Simulation summary

We ran hybrid DFT (HSE06) on TlNO2 in P3121 and found that its cell volume per atom is 17.6 Å^3/atom.

When the (100) surface plane of lithium silver chloride LiAg3Cl4 in I-42m (5.8 Å thick film) is calculated with r²SCAN+D4+SOC (remark: doubtful: it includes the strain energy of another functional's geometry), the surface energy σ is 0.41 J m-2.

We ran BEEF-vdW on a neutral Sn vacancy (10-fold site) in AgSn5 in Fmmm (24-atom cell) and found that its average DOS within approximately ±0.4 eV of the Fermi level is 0.485 states/eV per atom.

When a (11-20) slab of calcium nitride Ca2N (approximately 7 Å thick, with Ba on the outermost Ca sites) is calculated with DFT (LDA), the average DOS within approximately ±0.2 eV of the Fermi level is 0.444 states/eV per atom.

We ran r²SCAN+SOC on a neutral Cu interstitial in Cd5S2Se2Te in P1 (30-atom supercell, elemental reference states) (remark: doubtful: it includes the strain energy of another functional's geometry) and found that its formation energy E_f is 1.97 eV.

When substitutional Bi on the Si site in Hf3SiO8 in P-43m (site fraction 1/4) is calculated with HISS, the theoretical largest gap near EF is 2.521 eV, the theoretical highest occupied to lowest unoccupied eigenvalue gap is 1.676 eV, the total spin moment ms of the cell is 1 μ_B and the highest spin magnetic moment among all atomic sites is 0.195 μ_B.

When NbMo5 intermetallic in C2/m is calculated with DFT (PBEsol), the elastic Debye temperature θD is 447.6 K.

When the (001) surface of rock-salt ZrN in Fm-3m (6.8 Å film) is calculated with DFT (PBEsol) (remark: doubtful), the WF is 2.29 eV. When ZrN (Fm-3m) is measured, the work function is 3.9 eV.

We ran PET-MAD-S 1.6 (machine-learned potential) on substitutional W on the Ti site in TiNb5 intermetallic in C2/m (site fraction 1/4) and found that its ΔE_sub is -0.30 eV.

When Ba substituting for Sc in ScAlO3 perovskite in Pnma (1 in 8) is calculated with DFT (PBEsol), the total spin moment ms of the cell is 1 μ_B and the highest spin magnetic moment among all atomic sites is 0.176 μ_B.

We ran DFT (r2SCAN) on a neutral Cd vacancy (next to 4 S) in Cd6S5Se in C222 (cell size N_atoms = 24) (remark: doubtful: the moment doesn't fit the electron count, so bands are partly filled on this k-mesh) and found that its theoretical largest gap near EF is 1.423 eV and its theoretical highest occupied to lowest unoccupied eigenvalue gap is 0.000 eV.

We ran EV93 on the (100) surface plane of cadmium tin selenide Cd4SnSe5 in I4/mmm (8.0 Å thick film) and found that its electron affinity (EA) is 3.52 eV.

We ran hybrid DFT (HSE06) on AgLi2AsS4 in I-42m and found that its lattice parameter a is 5.672 Å, its c-axis lattice parameter is 10.44 Å, its crystal density is 3.212 g/cm^3, its mean NN distance is 2.289 Å and its minimum nearest-neighbour distance is 2.176 Å.

We ran SG4 on Sr2ZnHg2Al intermetallic in P-6m2 (remark: doubtful: the cell and its end members may not have kept one structure) and found that its mixing energy relative to Sr2Zn3Al and Sr2Hg3Al in the P-6m2 structure is -22.05 meV atom⁻¹.

We ran BLYP on a neutral Si vacancy (next to 2 Hf, 1 Mo, 9 Si and 2 W) in HfWMo2Si8 in Cmmm (24-atom cell, from the pure elements) (remark: doubtful: it includes the strain energy of another functional's geometry) and found that its formation energy E_f is 1.20 eV.

When neutral W on the Mo site (next to 4 Mo and 4 W) in WMo3 intermetallic in P4/mmm (in the molybdenum-rich limit, using a cell of 32 atoms) is calculated with DFT (r2SCAN), the formation energy E_f is 0.02 eV.